When tetragonal Cr3FeS4 (chromium iron sulfide) in I-42m is calculated with MACE-MPA-0 (machine-learned potential), the bulk elastic modulus is 54 GPa.
When tetragonal intermetallic Mn4Pd3Ni in I4/mmm is calculated with DFT-PBEsol, the bulk elastic modulus is 157 GPa.
When tetragonal Hf5As4 (hafnium arsenide) in I4/m is calculated with PET-OMAD-S (machine-learned potential), the bulk elastic modulus is 82 GPa.
We ran MACE-MPA-0 (machine-learned potential) on orthorhombic intermetallic IrCo5Ni in Cmmm and found that its bulk elastic modulus is 220 GPa.
We ran DFT (LDA) on hexagonal BaHSI in P6_3mc and found that its bulk elastic modulus is 23 GPa.
When tetragonal Nd2InNO3 in I4mm is calculated with MACE-MPA-0 (machine-learned potential), the bulk elastic modulus is 107 GPa.
We ran PET-OMat-S (machine-learned potential) on triclinic La2Fe2SiGe3 in P-1 and found that its bulk elastic modulus is 84 GPa.
We ran DFT (LDA) on Cs2AgCoCl6 in P-3m1 and found that its bulk elastic modulus is 16 GPa.